{"formula": "AlN in the flat-layer P6_3/mmc-type hexagonal structure (planarity imposed), with Li on 4.17% and Si on 8.33% of cation sites", "case": "fully relaxed Al₄₂Si₄Li₂N₄₈ supercell, one special quasi-random structure", "xc": "r2SCAN+rVV10", "mean Bader net atomic charge on aluminum [e]": 2.53, "mean Bader net atomic charge on silicon [e]": 3.17, "mean Bader net atomic charge on lithium [e]": 0.87, "mean Bader net atomic charge on nitrogen [e]": -2.51}
{"formula": "dissociation of adsorbed SiH₂I₂ into adsorbed SiH₂I and I on CO-precovered Ni/Si-terminated NiSi(111) (8.6 CO/nm²)", "case": "slab area 1.16 × 10⁻¹⁴ cm² per cell", "xc": "optB88-vdW//rev-vdW-DF2", "remark": "the same calculation in rev-vdW-DF2 missed its lab check on clean surfaces' barriers; the surface itself rearranges; the layer rearranges into a higher form than its reference, and a lower one may exist", "reverse barrier height, Eb,rev, from products at infinite separation on the surface [eV]": 2.43}
{"formula": "V-substituted anatase TiO₂ with 4 of the Ti atoms replaced and 1 removed in every 12 formula units", "case": "space group P1, fully optimized lattice, most stable atomic arrangement found, axes referred to ideal anatase with a ≤ b", "xc": "DFT (LDA)", "remark": "not checked against measurements", "length of lattice vector a [Å]": 3.716, "unit cell parameter b [Å]": 3.735, "unit cell parameter c [Å]": 9.247, "volume per formula unit [Å³]": 32.08, "maximum lattice angle deviation from 90° [deg]": 0.4}
{"formula": "amorphous GaZnO_x (Ga/Zn = 1/1)", "case": "Zn atom (bonded to 5 O at 1.96 to 2.21 Å), no defects, quench #3", "xc": "DFT-r2SCAN", "remark": "such values missed their lab check; a learned potential made the glass", "electric quadrupole interaction constant C_Q(⁶⁷Zn) [MHz]": -12.9, "asymmetry parameter of the nuclear quadrupole interaction": 0.69}
{"formula": "the reaction Ir(CH2CHCH2)(CO)3* → Ir(CH2CHCH2)(CO)2* + CO* on Ir(111) precovered with 5.6 NH per nm²", "case": "1.61 nm² cell", "xc": "r2SCAN+rVV10//rev-vdW-DF2", "remark": "the same calculation in rev-vdW-DF2 missed its lab check on clean surfaces' barriers; the layer has a lower arrangement that the search missed; the layer rearranges into a higher form than its reference, and a lower one may exist; the search may have missed a lower arrangement of the layer; the clean surface's value is doubtful; it binds differently on the clean surface", "transition-state destabilization relative to the clean surface, both energies referenced to the gas (positive = less stable) [eV]": 0.99}
{"formula": "Y,Ta-codoped polar orthorhombic HfO₂ (Pca2₁) with 6.25% Y and 6.25% Ta on the cation sites", "case": "coherent with the (001) plane of the polar phase at +2% biaxial strain, in its own most stable orientation, one SQS supercell (Hf₂₈Y₂Ta₂O₆₄)", "xc": "r2SCAN+rVV10", "CN_eff(O)": 3.3, "mean bond distance of O to its bonded neighbours [Å]": 2.136}
{"formula": "WSi₂", "sg": "I4/mmm, no. 139", "case": "freestanding 1.14-nm-thick (110)-oriented thin film, slab of 5 atomic layers, ordered H adlayer (5.6 atoms/nm²) on the top surface", "xc": "DFT-r2SCAN", "vertical distance of hydrogen above the slab's uppermost atom [Å]": 1.65, "minimum distance between adsorbed H and its nearest W neighbor [Å]": 1.74}
{"formula": "cubic Y₂O₃", "case": "complex of a Si atom occupying an Y lattice site and a Ca atom occupying an Y lattice site, defect charge 0, Y site with CN = 6, host d(Y–O) = 2.25–2.33 Å", "xc": "DFT-r2SCAN", "Bader partial charge q on one oxygen atom lying 1.1 Å from the defect center [e]": -1.60, "mean Bader charge per atom for 2 O atoms lying 2.6 Å from the defect center [e]": -1.59, "Bader partial charge q on one oxygen atom lying 2.7 Å from the defect center [e]": -1.46, "Bader partial charge q on one oxygen atom lying 2.9 Å from the defect center [e]": -1.46, "Bader partial charge q on one oxygen atom lying 3.0 Å from the defect center [e]": -1.47, "Bader partial charge q on one oxygen atom lying 3.4 Å from the defect center [e]": -1.42}
{"formula": "zinc-blende GaAs", "sg": "F-43m", "case": "Ga on As's site next to Ga on As's site, charge -1, spin 1/2, about C1 symmetry, nucleus: As with 4 Ga at 2.45 to 2.49 Å, 4.14 Å from the atom with the most spin", "xc": "PBEsol on HSE06 geometries", "remark": "sensitive to the k-mesh; the sign means little, as η is near 1", "quadrupole coupling constant e²qQ/h of ⁷⁵As [MHz]": -18.1}
{"formula": "Si(111):OH (1 ML OH on the top Si atoms) after substitution of 0.9 OH nm⁻² by F", "case": "periodic surface cell, 1.15 nm² in area", "xc": "r2SCAN+rVV10", "mean atoms-in-molecules (AIM) charge by Bader partitioning for added F with Si coordination number 1 [e]": -0.88, "mean F-Si bond length for added fluorine bonded to 1 Si [Å]": 1.623}
{"formula": "SiH4 adsorbed on Co/Si-terminated CoSi(100) precovered with 3.4 CO per nm²", "case": "1.17 nm² cell", "xc": "rev-vdW-DF2", "remark": "this method missed its lab check on clean surfaces; it may split as it lands", "adsorption energy ΔE_ads (exothermic negative) [eV]": -1.23}
{"formula": "InGaZnO4", "sg": "P2/m", "case": "Si on Ga's site next to interstitial F, with its cations ordered, net spin 1 μB at charge +1 and 0 μB at charge 0, in a metastable form at charge 0", "xc": "DD-r2SCAN", "remark": "the same atoms are lower as another defect; one vibration describes it poorly; the carrier changes its orbital on the way; such barriers missed their lab check, and real ones can be far lower", "electron capture barrier Eb (classical, CCD, initial charge state q = +1) [eV]": 0.18, "Eb (Marcus), electron capture, q = +1 [eV]": 0.17, "Marcus barrier for valence-band hole capture by the 0 charge state [eV]": 0.02}